Relaxed structures from a DFT study of these cases:
- an O vacancy with added H near the interface of monoclinic HfO2(001) on amorphous SiO2
- an O vacancy near the interface of monoclinic HfO2(001) on amorphous SiO2

They can include metastable forms and reference structures, such as a clean host or a free molecule. Learned potentials proposed many of the starting structures, and made any amorphous part.

A periodic cell (HHf50O177Si39, charge +3), relaxed in r2SCAN:
267
Lattice="11.4649 0 0 0.1224 11.5557 0 0 0 26.6217" pbc="T T T"
O 0.536 4.054 0.032
O 10.486 1.818 0.078
O 2.892 8.611 0.089
O 7.942 8.839 0.112
O 3.438 11.285 0.079
O 1.171 6.711 0.183
O 6.113 4.122 0.266
O 2.783 2.255 0.505
O 0.6 9.288 0.495
O 7.454 0.227 0.623
O 9.676 5.267 0.563
Hf 5.679 11.38 0.635
O 5.467 6.951 0.793
Hf 3.546 6.749 0.936
Hf 10.004 9.003 0.945
Hf 0.78 2.214 1.183
Hf 7.732 4.489 1.176
Hf 4.705 3.161 1.344
Hf 9.129 0.777 1.367
Hf 2.405 10.076 1.526
Hf 0.143 5.565 1.553
O 3.579 4.857 1.733
Hf 6.83 7.983 1.651
O 1.179 0.286 1.767
O 8.291 2.685 1.776
O 5.829 9.703 1.866
O 10.648 7.347 2
O 5.476 1.439 2.358
O 7.763 6.15 2.442
O 10.135 10.683 2.397
O 0.92 3.756 2.525
O 3.291 8.343 2.569
O 10.814 1.742 2.72
O 8.618 8.665 2.709
O 6.295 4.028 2.784
O 1.686 6.274 2.805
O 3.847 10.955 2.777
O 3.553 2.834 3.247
O 8.158 0.557 3.283
O 10.36 5.113 3.25
O 1.252 9.719 3.292
O 5.925 7.584 3.51
Hf 7.135 2.284 3.623
Hf 0.329 11.536 3.618
Hf 2.62 4.598 3.652
Hf 9.501 6.956 3.669
Hf 4.834 9.329 3.715
Hf 3.974 1.03 4
Hf 10.86 3.333 4.112
Hf 6.333 5.676 4.117
Hf 1.77 7.911 4.107
Hf 8.671 10.292 4.063
O 1.932 0.778 4.398
O 4.326 5.412 4.423
O 6.653 10.052 4.43
O 8.852 3.037 4.482
O 11.224 7.555 4.569
O 5.868 1.291 5.028
O 1.305 3.596 5.092
O 8.224 5.909 5.105
O 10.554 10.513 5.058
O 3.643 8.221 5.152
O 11.134 1.441 5.324
O 6.585 3.759 5.348
O 2.052 6.034 5.384
O 8.93 8.37 5.354
O 4.356 10.684 5.352
O 3.597 1.97 5.942
O 8.288 11.268 5.944
O 10.497 4.354 5.971
O 1.378 8.896 6
O 5.968 6.544 6.059
Hf 1.59 1.696 6.244
Hf 8.474 4.048 6.286
Hf 3.943 6.345 6.292
Hf 10.839 8.623 6.303
Hf 6.282 10.956 6.252
Hf 9.904 0.414 6.679
Hf 5.335 2.716 6.66
Hf 0.777 5.023 6.719
Hf 7.702 7.34 6.742
Hf 3.119 9.636 6.728
O 2.062 11.37 7.02
O 8.96 2.231 7.122
O 4.314 4.481 7.063
O 6.677 9.1 7.073
O 11.328 6.83 7.23
O 6.226 1.03 7.659
O 1.645 3.334 7.7
O 4 7.923 7.745
O 10.89 10.276 7.671
O 8.581 5.649 7.765
O 0.084 1.3 7.948
O 4.766 10.52 7.927
O 6.997 3.625 7.952
O 2.438 5.91 7.975
O 9.363 8.204 7.995
O 8.869 0.122 8.553
O 4.353 2.44 8.574
O 11.195 4.706 8.683
O 6.672 7.05 8.707
O 2.106 9.309 8.723
Hf 7.896 1.881 8.867
Hf 3.321 4.148 8.863
Hf 5.657 8.81 8.891
Hf 1.08 11.089 8.87
Hf 10.256 6.504 8.977
Hf 4.698 0.576 9.257
Hf 0.126 2.839 9.334
Hf 2.472 7.418 9.329
Hf 9.409 9.855 9.308
Hf 7.056 5.182 9.353
O 2.671 0.412 9.542
O 7.405 9.574 9.668
O 5.031 4.943 9.769
O 9.611 2.532 9.884
O 0.521 7.197 9.978
O 6.59 0.84 10.257
O 1.999 3.115 10.293
O 11.294 10.055 10.26
O 8.92 5.446 10.409
O 4.267 7.773 10.398
O 0.415 0.973 10.538
O 7.295 3.316 10.521
O 2.73 5.546 10.536
O 5.151 10.197 10.496
O 9.621 7.942 10.636
O 4.3 1.49 11.137
O 8.985 10.914 11.151
O 6.633 6.073 11.438
Hf 2.297 1.109 11.493
O 11.228 3.861 11.458
Hf 7.058 10.484 11.537
Hf 9.171 3.653 11.612
Hf 4.657 5.901 11.591
Hf 6.109 2.196 11.774
Hf 11.419 8.208 11.813
Hf 1.625 4.449 11.857
Hf 8.331 7.062 11.943
O 2.729 10.803 11.926
Hf 10.757 11.525 11.86
Hf 3.992 9.365 11.96
O 2.097 8.157 12.068
O 7.351 8.693 12.29
O 4.917 3.854 12.442
O 10.99 9.822 12.749
O 9.618 1.651 12.784
O 7.176 0.658 12.862
O 2.499 2.851 12.864
O 0.832 6.281 12.87
O 7.603 3.064 13.029
O 3.074 5.513 13.034
O 4.243 7.587 13.034
O 9.134 5.125 13.062
O 5.366 10.541 13.053
O 0.727 0.706 13.152
O 10.065 7.346 13.217
Si 2.634 7.094 13.297
Si 3.974 3.07 13.549
O 4.773 1.606 13.639
Si 8.227 1.682 13.639
H 0.468 6.079 13.744
Si 9.587 6.116 14.244
Si 5.023 0.055 14.271
O 1.565 9.971 14.277
Si 0.808 11.406 14.525
O 8.221 6.779 14.801
O 2.175 7.509 14.804
O 3.867 3.661 14.997
O 3.848 11.108 15.03
O 10.735 11.122 15.029
O 8.178 1.667 15.252
O 6.15 0.191 15.388
O 10.503 5.543 15.453
Si 1.564 8.864 15.464
O 8.914 9.205 15.697
O 1.49 0.481 15.795
O 11.473 8.701 15.878
Si 10.35 9.886 16.035
Si 8.313 7.756 16.119
Si 6.867 1.378 16.229
O 5.946 2.718 16.324
Si 2.877 11.137 16.326
Si 4.58 3.603 16.459
O 2.435 9.588 16.635
O 6.843 7.788 16.678
O 4.818 5.153 16.808
Si 10.46 5.907 17.117
O 9.296 7.029 17.184
O 3.498 2.927 17.432
O 0.436 6.516 17.464
O 10.361 10.457 17.517
O 3.456 0.29 17.573
O 7.191 0.829 17.702
O 4.58 7.727 17.728
O 6.298 9.974 17.841
Si 6.049 8.394 17.944
Si 4.318 6.138 18.002
O 10.172 4.73 18.211
O 2.768 5.91 18.29
Si 3.11 1.674 18.373
O 1.543 1.654 18.721
Si 7.043 11.121 18.723
Si 1.344 6.407 18.815
Si 10.109 10.649 19.1
O 5.192 5.681 19.269
O 8.496 10.7 19.316
O 6.615 7.889 19.378
O 10.736 0.443 19.544
O 1.421 7.825 19.549
O 4.053 1.759 19.659
Si 10.798 4.443 19.738
O 0.693 5.314 19.799
Si 0.435 1.5 19.904
O 10.794 9.418 19.898
O 5.978 11.386 19.894
O 11.136 2.905 20
Si 6.22 6.531 20.169
O 7.512 5.625 20.413
Si 0.788 8.978 20.472
O 1.85 10.21 20.451
Si 4.862 0.817 20.696
O 9.857 4.884 20.971
O 1.226 1.062 21.265
O 5.902 1.734 21.5
O 3.715 0.049 21.574
Si 8.402 5.048 21.629
O 5.47 6.85 21.57
Si 2.235 11.286 21.62
O 5.252 4.202 21.959
O 0.617 8.494 22.012
O 7.785 3.618 22.149
Si 6.285 3.021 22.369
Si 5.043 5.678 22.598
O 8.368 6.149 22.839
O 1.751 10.617 23.04
O 3.544 5.797 23.112
Si 0.787 9.324 23.391
O 6.065 2.491 23.897
O 6.007 5.749 23.9
O 10.808 9.777 23.944
Si 7.383 6.538 24.08
O 10.126 0.666 24.303
O 1.676 4.7 24.346
O 7.095 8.103 24.303
O 11.241 2.954 24.386
O 8.295 10.357 24.473
O 3.534 1.383 24.565
Si 3.199 5.144 24.557
O 1.366 8.379 24.573
O 10.655 5.451 24.758
Si 9.821 10.727 24.774
Si 4.802 2.401 24.875
O 4.09 3.84 24.946
Si 0.311 4.332 25.041
Si 11.087 1.582 25.173
Si 7.279 9.384 25.281
O 8.092 5.973 25.448
O 1.121 1.048 25.667
O 3.461 6.188 25.71
O 5.947 10.179 25.693
Si 9.673 6.174 25.805
Si 2.758 1.055 25.951
O 10.124 7.69 26.005
Si 1.396 8.193 26.167
O 5.211 1.785 26.349
O 9.977 10.745 26.404

A periodic cell (HHf50O177Si39, charge +1), relaxed in r2SCAN:
267
Lattice="11.4649 0 0 0.1224 11.5557 0 0 0 26.6217" pbc="T T T"
O 0.519 4.074 0.037
O 10.46 1.838 0.087
O 2.864 8.636 0.074
O 7.915 8.843 0.109
O 3.418 11.307 0.085
O 1.175 6.715 0.211
O 6.086 4.152 0.285
O 2.745 2.283 0.493
O 9.627 5.274 0.55
O 0.564 9.292 0.5
O 7.426 0.254 0.602
Hf 5.654 11.4 0.647
O 5.457 7.002 0.722
Hf 3.546 6.771 0.893
Hf 9.967 9.013 0.961
Hf 0.746 2.229 1.206
Hf 7.702 4.499 1.211
Hf 9.091 0.795 1.385
Hf 4.67 3.182 1.361
Hf 2.372 10.088 1.537
Hf 0.104 5.575 1.575
O 3.562 4.906 1.737
Hf 6.792 7.999 1.668
O 1.152 0.307 1.767
O 8.261 2.696 1.791
O 5.804 9.731 1.872
O 10.601 7.352 1.995
O 5.428 1.447 2.349
O 7.712 6.166 2.45
O 10.09 10.694 2.388
O 0.873 3.765 2.535
O 3.248 8.341 2.554
O 10.774 1.748 2.731
O 8.58 8.673 2.712
O 6.251 4.029 2.807
O 1.614 6.263 2.849
O 3.803 10.96 2.786
O 3.495 2.852 3.214
O 10.297 5.12 3.24
O 8.099 0.565 3.271
O 1.205 9.733 3.266
O 5.847 7.581 3.482
Hf 0.172 -0.001 3.637
Hf 7.097 2.298 3.663
Hf 2.58 4.62 3.686
Hf 9.457 6.97 3.693
Hf 4.79 9.348 3.735
Hf 3.929 1.055 4.012
Hf 10.815 3.354 4.14
Hf 1.73 7.932 4.117
Hf 8.623 10.307 4.079
Hf 6.276 5.691 4.153
O 1.889 0.795 4.403
O 6.608 10.037 4.449
O 8.808 3.042 4.499
O 4.278 5.395 4.472
O 11.181 7.569 4.56
O 5.819 1.319 5.026
O 10.501 10.552 5.039
O 1.264 3.641 5.099
O 8.176 5.931 5.109
O 3.603 8.251 5.154
O 11.101 1.471 5.337
O 4.326 10.726 5.349
O 6.55 3.786 5.38
O 2.021 6.08 5.431
O 8.896 8.392 5.357
O 3.546 2.053 5.895
O 1.318 8.976 5.925
O 8.233 11.307 5.923
O 10.454 4.378 5.967
O 5.912 6.599 6.044
Hf 1.545 1.745 6.271
Hf 8.432 4.062 6.33
Hf 10.799 8.638 6.318
Hf 6.233 10.97 6.284
Hf 3.887 6.36 6.368
Hf 9.85 0.434 6.696
Hf 5.267 2.752 6.699
Hf 3.06 9.661 6.731
Hf 0.731 5.061 6.773
Hf 7.653 7.356 6.766
O 2.079 11.452 7.035
O 8.911 2.247 7.135
O 4.312 4.535 7.14
O 6.668 9.133 7.102
O 11.268 6.858 7.218
O 10.828 10.298 7.638
O 6.161 1.059 7.659
O 1.602 3.357 7.719
O 8.527 5.66 7.765
O 3.952 7.963 7.763
O 4.73 10.529 7.937
O 0.043 1.316 7.958
O 6.957 3.638 7.996
O 9.306 8.214 8.001
O 2.398 5.919 8.063
O 8.772 0.106 8.529
O 4.216 2.431 8.532
O 1.967 9.315 8.525
O 11.101 4.713 8.643
O 6.611 7.036 8.676
Hf 7.847 1.888 8.902
Hf 5.613 8.811 8.932
Hf 1.035 11.13 8.863
Hf 3.261 4.2 8.965
Hf 10.187 6.524 9.014
Hf 4.649 0.603 9.282
Hf 9.334 9.852 9.328
Hf 0.093 2.897 9.376
Hf 7.027 5.21 9.415
Hf 2.449 7.565 9.433
O 2.645 0.279 9.662
O 7.35 9.513 9.743
O 9.572 2.491 9.879
O 5.019 4.9 9.862
O 0.473 7.112 9.91
O 11.214 10.13 10.195
O 6.53 0.841 10.263
O 1.93 3.224 10.333
O 8.887 5.449 10.422
O 4.372 7.723 10.389
O 0.398 1.009 10.55
O 5.091 10.215 10.519
O 7.263 3.311 10.553
O 2.751 5.586 10.683
O 9.613 7.958 10.65
O 4.244 1.653 11.063
O 2.074 8.791 11.142
O 8.923 10.937 11.147
O 11.177 3.901 11.37
Hf 2.255 1.204 11.534
O 6.633 6.132 11.504
Hf 9.127 3.626 11.622
Hf 4.652 5.896 11.645
Hf 7.028 10.414 11.616
Hf 0.091 8.272 11.678
Hf 6.06 2.183 11.803
Hf 10.707 11.536 11.834
Hf 3.825 9.434 11.911
Hf 1.478 4.636 12.015
Hf 8.444 7.025 12.13
O 2.981 11.117 12.312
O 7.501 8.7 12.429
O 4.927 3.86 12.525
O 1.367 6.807 12.624
O 10.992 9.845 12.703
O 9.585 1.663 12.788
O 7.155 0.644 12.874
O 2.426 2.913 12.856
O 10.407 7.131 12.995
O 3.946 7.629 12.997
O 0.676 0.659 13.14
O 7.544 3.048 13.066
O 9.149 5.025 13.05
O 5.42 10.47 13.081
O 3.129 5.319 13.361
O 4.7 1.57 13.577
Si 8.195 1.676 13.648
Si 3.898 3.087 13.559
H 11.494 5.057 13.604
Si 2.644 6.848 13.628
Si 10.145 5.84 14.085
Si 4.992 0.028 14.227
O 1.574 9.808 14.277
Si 0.829 11.29 14.461
O 8.68 6.796 14.579
O 10.781 11.048 15.041
O 3.769 3.389 15.097
O 2.258 7.399 15.098
O 3.893 10.989 15.055
O 8.176 1.639 15.267
O 6.099 0.227 15.37
O 10.508 5.31 15.616
Si 1.589 8.803 15.569
O 1.524 0.413 15.709
O 8.967 9.184 15.738
Si 8.477 7.643 15.951
O 11.505 8.665 15.999
Si 10.386 9.861 16.08
Si 6.861 1.352 16.23
Si 2.903 11.121 16.311
O 5.966 2.706 16.404
O 6.949 7.663 16.439
Si 4.566 3.535 16.487
O 4.745 5.128 16.665
O 2.436 9.602 16.706
Si 10.452 5.808 17.174
O 9.311 6.957 17.172
O 3.47 0.33 17.537
O 10.389 10.502 17.542
O 3.548 2.976 17.598
O 0.42 6.45 17.553
O 4.707 7.653 17.619
O 7.197 0.75 17.686
Si 6.222 8.239 17.768
O 6.458 9.828 17.791
Si 4.348 6.09 17.909
O 10.172 4.688 18.344
O 2.814 5.945 18.314
Si 3.127 1.657 18.417
Si 7.084 11.028 18.688
O 1.556 1.623 18.759
Si 1.369 6.361 18.856
O 5.269 5.539 19.114
Si 10.138 10.637 19.124
O 6.776 7.677 19.198
O 8.528 10.684 19.355
O 10.769 0.411 19.63
O 1.44 7.774 19.608
O 4.05 1.661 19.722
Si 10.85 4.406 19.828
O 5.976 11.277 19.837
O 0.766 5.251 19.864
O 10.822 9.387 19.896
Si 0.478 1.464 19.965
Si 6.292 6.376 20.032
O 11.185 2.867 20.111
O 7.549 5.451 20.375
Si 0.803 8.944 20.493
O 1.881 10.165 20.482
Si 4.912 0.713 20.698
O 9.916 4.845 21.077
O 1.306 1.018 21.305
O 5.487 6.734 21.405
O 5.974 1.641 21.481
Si 8.425 4.988 21.649
O 3.906 11.503 21.613
Si 2.293 11.228 21.651
O 5.264 4.118 21.928
O 0.596 8.484 22.036
O 7.801 3.57 22.205
Si 6.301 2.946 22.36
Si 5.05 5.624 22.502
O 8.343 6.16 22.788
O 3.552 5.761 23.033
O 1.79 10.571 23.069
Si 0.776 9.315 23.411
O 5.993 5.768 23.813
O 6.034 2.43 23.883
O 10.806 9.817 23.943
Si 7.365 6.556 24.035
O 10.089 0.693 24.316
O 1.669 4.721 24.334
O 7.068 8.118 24.282
O 11.239 2.967 24.396
Si 3.201 5.161 24.507
O 8.282 10.354 24.468
O 3.494 1.398 24.568
O 1.318 8.35 24.588
O 10.649 5.465 24.76
Si 9.801 10.744 24.783
Si 4.772 2.402 24.871
O 4.094 3.857 24.896
Si 0.309 4.351 25.048
Si 11.063 1.599 25.187
Si 7.255 9.391 25.282
O 8.078 5.985 25.389
O 1.089 1.039 25.662
O 3.458 6.216 25.651
O 5.928 10.195 25.69
Si 9.645 6.183 25.796
Si 2.723 1.071 25.96
O 10.101 7.697 26.004
Si 1.363 8.196 26.186
O 5.178 1.813 26.35
O 9.955 10.754 26.405

A periodic cell (HHf50O177Si39, charge +2, net moment 1 μB), relaxed in r2SCAN:
267
Lattice="11.4649 0 0 0.1224 11.5557 0 0 0 26.6217" pbc="T T T"
O 10.509 1.849 0.108
O 0.537 4.088 0.05
O 2.852 8.655 0.097
O 7.94 8.833 0.132
O 3.423 11.318 0.056
O 1.161 6.746 0.212
O 6.176 4.17 0.288
O 2.768 2.282 0.493
O 9.648 5.296 0.526
O 0.553 9.336 0.477
O 7.369 0.325 0.673
O 5.436 7.017 0.759
Hf 5.472 11.396 0.806
Hf 3.521 6.779 0.939
Hf 9.983 8.993 0.987
Hf 0.801 2.244 1.209
Hf 7.78 4.476 1.233
Hf 9.221 0.783 1.436
Hf 4.738 3.215 1.355
Hf 2.357 10.088 1.547
Hf 0.134 5.578 1.579
O 3.604 4.89 1.732
Hf 6.825 7.952 1.679
O 1.175 0.312 1.772
O 8.291 2.636 1.771
O 5.877 9.7 1.896
O 10.634 7.351 2.008
O 5.504 1.43 2.329
O 10.154 10.673 2.417
O 0.915 3.756 2.548
O 7.751 6.144 2.464
O 3.281 8.369 2.57
O 10.787 1.731 2.727
O 8.619 8.657 2.731
O 3.919 10.996 2.662
O 6.307 3.999 2.811
O 1.688 6.264 2.817
O 3.578 2.846 3.213
O 10.331 5.106 3.229
O 8.143 0.536 3.261
O 1.256 9.737 3.284
O 5.896 7.569 3.507
Hf 7.155 2.282 3.684
Hf 2.631 4.609 3.692
Hf 9.499 6.961 3.72
Hf 4.842 9.33 3.734
Hf 0.339 11.553 3.671
Hf 3.975 1.051 4.024
Hf 1.778 7.916 4.139
Hf 8.668 10.284 4.108
Hf 10.868 3.351 4.159
Hf 6.326 5.67 4.176
O 1.952 0.781 4.392
O 8.862 3.027 4.493
O 4.328 5.383 4.467
O 6.654 10.024 4.455
O 11.231 7.55 4.568
O 5.867 1.306 5.017
O 1.322 3.629 5.098
O 8.231 5.919 5.123
O 10.55 10.546 5.056
O 3.656 8.237 5.159
O 11.162 1.461 5.332
O 4.358 10.72 5.31
O 6.611 3.769 5.379
O 2.067 6.071 5.415
O 8.951 8.381 5.378
O 3.602 2.037 5.894
O 1.367 8.956 5.931
O 8.277 11.297 5.929
O 10.506 4.37 5.963
O 5.965 6.572 6.059
Hf 1.599 1.737 6.285
Hf 10.852 8.613 6.35
Hf 6.275 10.952 6.289
Hf 8.485 4.052 6.35
Hf 3.934 6.357 6.374
Hf 9.903 0.414 6.714
Hf 5.329 2.739 6.707
Hf 3.108 9.653 6.739
Hf 0.781 5.059 6.792
Hf 7.703 7.34 6.795
O 2.124 11.439 7.027
O 8.97 2.234 7.133
O 4.371 4.523 7.125
O 6.707 9.113 7.09
O 11.316 6.845 7.239
O 10.881 10.274 7.65
O 6.217 1.043 7.652
O 1.658 3.344 7.714
O 8.583 5.64 7.784
O 4.004 7.953 7.765
O 4.776 10.522 7.915
O 0.096 1.301 7.954
O 7.015 3.623 7.993
O 2.455 5.912 8.043
O 9.353 8.189 8.034
O 8.839 0.09 8.532
O 4.28 2.425 8.528
O 2.02 9.308 8.526
O 11.159 4.7 8.645
O 6.677 7.032 8.697
Hf 7.906 1.87 8.908
Hf 3.343 4.201 8.949
Hf 5.667 8.803 8.94
Hf 1.079 11.118 8.876
Hf 10.228 6.51 9.075
Hf 4.693 0.591 9.281
Hf 0.152 2.883 9.376
Hf 7.106 5.196 9.438
Hf 2.498 7.561 9.445
Hf 9.383 9.829 9.362
O 2.69 0.276 9.651
O 7.387 9.555 9.71
O 9.638 2.465 9.881
O 5.095 4.895 9.86
O 0.534 7.087 9.917
O 11.272 10.124 10.212
O 6.575 0.837 10.255
O 2.015 3.212 10.309
O 8.961 5.391 10.446
O 4.434 7.722 10.396
O 7.321 3.288 10.538
O 5.118 10.222 10.505
O 0.448 1.002 10.556
O 2.837 5.587 10.64
O 9.688 7.929 10.72
O 4.293 1.624 11.063
O 2.115 8.767 11.148
O 8.964 10.945 11.146
O 11.266 3.892 11.35
Hf 2.304 1.182 11.54
O 6.705 6.097 11.536
Hf 9.193 3.608 11.614
Hf 7.045 10.472 11.592
Hf 4.721 5.897 11.65
Hf 0.117 8.242 11.7
Hf 6.104 2.192 11.801
Hf 1.6 4.59 11.933
Hf 3.875 9.425 11.916
Hf 10.748 11.52 11.851
O 7.48 8.743 12.342
O 2.999 11.091 12.305
Hf 8.389 7.043 12.351
O 4.969 3.854 12.503
O 1.404 6.762 12.596
O 10.99 9.806 12.707
O 9.62 1.65 12.795
O 2.482 2.896 12.846
O 7.186 0.668 12.873
O 7.587 3.069 13.046
O 3.984 7.622 12.994
O 0.704 0.646 13.148
O 10.475 7.049 13.139
O 5.438 10.496 13.083
O 9.389 4.85 13.167
O 3.19 5.314 13.317
O 4.729 1.58 13.587
Si 3.949 3.093 13.56
H 0.372 4.847 13.637
Si 2.681 6.835 13.607
Si 8.23 1.699 13.655
Si 10.567 5.614 13.947
Si 5.009 0.038 14.247
O 8.115 6.91 14.332
O 1.591 9.813 14.264
Si 0.834 11.284 14.477
O 10.775 11.035 15.026
O 3.824 3.459 15.081
O 2.255 7.387 15.064
O 3.904 11.012 15.076
O 8.189 1.671 15.272
O 6.121 0.252 15.38
O 10.629 5.401 15.54
Si 1.584 8.794 15.545
O 8.943 9.121 15.523
O 1.516 0.405 15.727
Si 8.244 7.657 15.747
O 11.493 8.647 15.933
Si 10.327 9.794 15.989
Si 6.872 1.387 16.241
Si 2.898 11.114 16.326
O 5.984 2.747 16.408
O 6.792 7.819 16.407
Si 4.585 3.579 16.495
O 4.747 5.166 16.727
O 2.424 9.588 16.693
O 9.087 6.863 16.907
Si 10.342 5.874 17.09
O 10.215 10.365 17.476
O 3.433 0.323 17.57
O 3.538 2.979 17.554
O 0.193 6.636 17.625
O 4.591 7.714 17.634
O 7.186 0.788 17.703
Si 6.104 8.313 17.771
O 6.344 9.9 17.836
Si 4.221 6.153 17.91
O 2.646 6.004 18.14
O 10.08 4.701 18.214
Si 3.093 1.686 18.399
O 1.516 1.692 18.713
Si 7.033 11.076 18.713
Si 1.248 6.392 18.825
Si 10.069 10.597 19.058
O 5.028 5.646 19.214
O 6.675 7.703 19.175
O 8.474 10.693 19.369
O 10.752 0.376 19.463
O 3.997 1.723 19.718
Si 10.745 4.395 19.704
O 0.691 5.19 19.749
O 1.395 7.726 19.703
Si 0.395 1.473 19.868
O 10.772 9.373 19.861
O 5.944 11.357 19.872
O 11.033 2.844 19.999
Si 6.166 6.433 20.039
O 7.412 5.466 20.328
Si 0.735 8.945 20.505
O 1.823 10.157 20.481
Si 4.843 0.774 20.706
O 9.82 4.887 20.943
O 1.192 1.027 21.232
O 5.883 1.694 21.526
O 5.465 6.811 21.465
O 3.696 0.002 21.592
Si 8.35 5.033 21.568
Si 2.21 11.265 21.612
O 5.231 4.175 21.971
O 0.489 8.546 22.065
O 7.769 3.614 22.167
Si 6.273 2.998 22.371
Si 5.036 5.682 22.542
O 8.296 6.215 22.713
O 3.546 5.805 23.096
O 1.722 10.636 23.056
Si 0.747 9.364 23.428
O 5.992 5.812 23.848
O 6.073 2.49 23.913
Si 7.369 6.604 24.002
O 10.811 9.848 24.071
O 7.039 8.162 24.309
O 10.072 0.728 24.356
O 11.219 3.002 24.409
O 1.716 4.668 24.364
O 8.269 10.381 24.495
O 3.536 1.436 24.563
Si 3.226 5.17 24.556
O 1.344 8.389 24.579
O 10.714 5.516 24.757
Si 9.773 10.792 24.828
Si 4.816 2.431 24.898
O 4.14 3.889 24.982
Si 0.333 4.369 25.056
Si 11.08 1.629 25.19
O 8.13 6.036 25.329
Si 7.268 9.407 25.325
O 1.111 1.061 25.635
O 3.437 6.235 25.701
Si 9.679 6.215 25.772
O 6.004 10.284 25.82
Si 2.742 1.098 25.931
O 10.133 7.727 26.013
Si 1.359 8.221 26.174
O 5.197 1.822 26.381
O 9.841 10.827 26.478
